When AlHf2NZr (Cmcm, orthorhombic) is calculated with r²SCAN, the interband contribution to ε2 at 0.5 eV is 29, the interband contribution to ε2 at 0.75 eV is 28, the interband contribution to ε2 at 1 eV is 19, the interband contribution to ε2 at 1.25 eV is 14, the interband contribution to ε2 at 1.5 eV is 15 and the interband contribution to ε2 at 2 eV is 18.